Formula	Space group	Theory	L* (CIELAB colour)	CIE a*	b* coordinate in CIELAB colour space	C*ab
Rb2PtI5	Cmmm	r2SCAN+rVV10	52	0.00	20	20